According to r²SCAN, La2Rh9B6 in P6/mmm has an elastic stiffness constant C11 of 335 GPa, an elastic stiffness constant C12 of 150 GPa, an elastic stiffness constant C13 of 126 GPa, an elastic stiffness constant C33 of 427 GPa and an elastic stiffness constant C44 of 94.6 GPa.
According to r²SCAN, Co2PdPt2 in C2/m, #12 has an elastic stiffness constant C44 of 98.2 GPa, an elastic stiffness constant C55 of 70.5 GPa, an elastic stiffness constant C66 of 102 GPa, an elastic stiffness constant C15 of 33.8 GPa, an elastic stiffness constant C25 of 3.8 GPa and an elastic stiffness constant C35 of -31.5 GPa.
At the r²SCAN level, MgTiO3 (magnesium titanate) in P-1, #2 shows an elastic stiffness constant C44 of 20.7 GPa, an elastic stiffness constant C55 of 39.4 GPa, an elastic stiffness constant C66 of 45.3 GPa, an elastic stiffness constant C14 of -14.5 GPa, an elastic stiffness constant C15 of -8.4 GPa and an elastic stiffness constant C16 of 20.9 GPa.
At the r²SCAN level, Hf2N2Se in Immm, #71 shows an elastic stiffness constant C44 of 24.2 GPa, an elastic stiffness constant C55 of 66.5 GPa and an elastic stiffness constant C66 of 125 GPa.
According to r²SCAN, Rh2BiSb in P21/c, #14 has an elastic stiffness constant C44 of 66.7 GPa, an elastic stiffness constant C55 of 65.0 GPa, an elastic stiffness constant C66 of 30.4 GPa, an elastic stiffness constant C15 of -1.9 GPa, an elastic stiffness constant C25 of -0.8 GPa and an elastic stiffness constant C35 of 0.9 GPa.
At the r²SCAN level, GdPt2In in P63/mmc, #194 shows an elastic stiffness constant C11 of 195 GPa, an elastic stiffness constant C12 of 125 GPa, an elastic stiffness constant C13 of 93.1 GPa, an elastic stiffness constant C33 of 177 GPa and an elastic stiffness constant C44 of 45.8 GPa.
According to r²SCAN, ZrPtGe in Pnma, #62 has an elastic stiffness constant C44 of 90.3 GPa, an elastic stiffness constant C55 of 92.8 GPa and an elastic stiffness constant C66 of 99.2 GPa.
According to r²SCAN, tetragonal Heusler Rh2FeSb has an elastic stiffness constant C11 of 268 GPa, an elastic stiffness constant C12 of 160 GPa, an elastic stiffness constant C13 of 156 GPa, an elastic stiffness constant C33 of 292 GPa, an elastic stiffness constant C44 of 78.8 GPa and an elastic stiffness constant C66 of 91.2 GPa.
At the r²SCAN+rVV10 level, AuPSe4 in P-1, #2 shows an elastic stiffness constant C24 of 8.6 GPa, an elastic stiffness constant C25 of -9.1 GPa, an elastic stiffness constant C26 of -9.2 GPa, an elastic stiffness constant C34 of 7.4 GPa, an elastic stiffness constant C35 of -11.1 GPa and an elastic stiffness constant C36 of -11.8 GPa.
According to r²SCAN, Bi2W3O10(TeO3)2 in C2/c has an elastic stiffness constant C46 of 20.1 GPa.
According to r²SCAN, LaRh4Ir2 in I4/mmm, #139 has an elastic stiffness constant C11 of 293 GPa, an elastic stiffness constant C12 of 214 GPa, an elastic stiffness constant C13 of 150 GPa, an elastic stiffness constant C33 of 389 GPa, an elastic stiffness constant C44 of 81.7 GPa and an elastic stiffness constant C66 of 99.2 GPa.
At the r²SCAN level, TiNb in P21/m, #11 shows an elastic stiffness constant C11 of 185 GPa, an elastic stiffness constant C12 of 109 GPa, an elastic stiffness constant C13 of 107 GPa, an elastic stiffness constant C22 of 161 GPa, an elastic stiffness constant C23 of 98.6 GPa and an elastic stiffness constant C33 of 162 GPa.